| Formula | Symmetry | Theory | Result |
|---|---|---|---|
| TiCr2NiO6 | R3 | r2SCAN+U | stiffness coefficient c11 366 GPa; stiffness coefficient c12 161 GPa; stiffness coefficient c13 152 GPa; stiffness coefficient c33 327 GPa; stiffness coefficient c44 117 GPa; stiffness coefficient c14 -3.1 GPa |
| Hf2Ir2Sn | P4/mbm | r2SCAN meta-GGA | stiffness coefficient c11 242 GPa; stiffness coefficient c12 166 GPa; stiffness coefficient c13 120 GPa; stiffness coefficient c33 329 GPa; stiffness coefficient c44 88.4 GPa; stiffness coefficient c66 65.9 GPa |
| Ni2MgO4 | C2/m | r2SCAN+U | stiffness coefficient c44 59.4 GPa; stiffness coefficient c55 58.6 GPa; stiffness coefficient c66 78.8 GPa; stiffness coefficient c15 -28.4 GPa; stiffness coefficient c25 31.8 GPa; stiffness coefficient c35 -1.6 GPa |
| VSrTeO6 | P-31c | r2SCAN meta-GGA | stiffness coefficient c11 235 GPa; stiffness coefficient c12 122 GPa; stiffness coefficient c13 52.2 GPa; stiffness coefficient c33 111 GPa; stiffness coefficient c44 38.3 GPa; stiffness coefficient c15 19.8 GPa |